Calculated properties

According to CCSD(T)//ωB97X-D3(BJ), gaseous ZnEtI (name: ethyliodozinc) has a first vertical ionization energy of 9.49 eV.